{"compound": "TiIr2Al", "space_group": "P4/mmm", "method": "MACE-MPA-0 (machine-learned potential)", "V/N [Å³ per atom]": 14.5}
{"compound": "NaAgSc2Te4", "space_group": "P4/mmm", "method": "PBE", "V/N [Å³ per atom]": 26.9}
{"compound": "ordered Ge0.5Si0.5O2", "space_group": "Cmmm", "system": "-1.2% axial strain in the [001] direction", "method": "HSE06@PBE", "calculated bandgap [eV]": 5.18}
{"compound": "C54 titanium disilicide", "system": "+1% isotropic strain within the (001) plane", "method": "PBE", "average DOS within approximately ±0.2 eV of the Fermi level [states/eV per atom]": 0.372, "energy relative to the unstrained structure [meV/atom]": 2.565, "mean biaxial stress (tension positive) [GPa]": 3.116}
{"compound": "LiCu7O4", "space_group": "C2/m", "method": "PBEsol", "average Cu-site bond length (2 nearest neighbors) [Å]": 1.832}
{"compound": "CsHg4As3", "space_group": "P4/mmm", "method": "PBEsol", "V/N [Å³ per atom]": 25.9}
{"compound": "magnesia", "method": "PBEsol", "calculated Eg (direct) [eV]": 4.650, "expt.": "band gap = 7.7 eV (direct, optical)"}
{"compound": "PtFeCoNi", "space_group": "Pmm2", "method": "PBE", "average DOS within approximately ±0.2 eV of the Fermi level [states/eV per atom]": 0.992, "mean carrier speed at the Fermi energy [10⁵ m/s]": 2.816, "spin polarisation near the Fermi level [%]": -60.69, "largest local magnetic moment (spin contribution) [μ_B]": 2.751}
{"compound": "MnTiO3", "space_group": "R3c", "method": "TPSS", "calculated bandgap [eV]": 1.48}
{"compound": "4H-silicon carbide", "system": "-1% isotropic strain within the (0001) plane", "method": "PET-OMAD-S (machine-learned potential)", "energy relative to the unstrained structure [meV/atom]": 3.789, "mean biaxial stress (tension positive) [GPa]": -5.961}
{"compound": "ZrTaN2", "space_group": "P-3m1", "method": "PET-OMat-S (machine-learned potential)", "formation energy per atom [eV/atom]": -1.18}
{"compound": "CSi3", "space_group": "P3m1", "method": "PBEsol", "average DOS within approximately ±0.2 eV of the Fermi level [states/eV per atom]": 0.250, "mean carrier speed at the Fermi energy [10⁵ m/s]": 5.639}
{"compound": "half-Heusler LiInSn", "method": "PET-OMAD-S (machine-learned potential)", "minimum optical phonon frequency ω_min at the Γ point (imaginary modes negative) [cm-1]": 148.1}
{"compound": "CdSn2CuO4", "space_group": "Imm2", "method": "PBE", "calculated density [g/cm^3]": 5.416, "average distance from each atom to its closest neighbor [Å]": 2.084, "unit-cell parameter a [Å]": 5.534, "lattice constant b [Å]": 5.607, "unit-cell parameter c [Å]": 9.432, "average Cu-site bond length (4 nearest neighbors) [Å]": 1.991}
{"compound": "ordered Si0.25Ge0.75", "space_group": "P3m1", "method": "Tersoff (force field)", "V/N [Å³ per atom]": 21.9}
{"compound": "hafnium monosilicide", "space_group": "Cmmm", "method": "PBE", "minimum optical phonon frequency ω_min at the Γ point (imaginary modes negative) [cm-1]": 93.02}
{"compound": "CsCl-type cesium iodide", "space_group": "Pm-3m", "method": "r2SCANh", "calculated bandgap [eV]": 5.15, "expt.": "band gap = 6.2 eV"}
{"compound": "ordered InP0.5As0.25Sb0.25", "space_group": "P-4m2", "system": "P = 4 GPa", "method": "PBE+D4", "minimum optical phonon frequency ω_min at the Γ point (imaginary modes negative) [cm-1]": 39.39}
{"compound": "ordered Hf0.5Zr0.5Se0.75S1.25", "system": "2D slab", "method": "PBE", "ionization energy [eV]": 5.99}
{"compound": "zincblende zinc(II) sulfide", "method": "PBE", "remark": "doubtful: it includes the strain energy of another functional's geometry", "formation energy per atom [eV/atom]": -0.79, "expt.": "formation enthalpy = -49.2 kcal/mol (zinc blende, 298 K)"}
{"compound": "alpha-iron sesquioxide", "space_group": "R-3c", "system": "ferromagnetic configuration", "method": "WC", "net spin moment [μB/atom]": 1.45, "expt.": "Fe2O3 (α (hematite), R-3c): saturation moment per atom = 0.002 μB (in a saturating field, along perpendicular to [111], weak ferromagnetic moment of canted antiferromagnet)"}
{"compound": "Cd5HgTe6", "space_group": "C2/m", "method": "LAK", "remark": "doubtful: it includes the strain energy of another functional's geometry", "formation energy per atom [eV/atom]": -0.31}
{"compound": "CaPbSn2O6", "space_group": "Amm2", "method": "PBEsol", "formation energy per atom [eV/atom]": -1.93}
{"compound": "SnGeSiS6", "space_group": "Cc", "system": "-3% isotropic strain within the (001) plane", "method": "PBE", "remark": "doubtful", "orientationally averaged effective hole mass (harmonic average) [m0]": 1.131}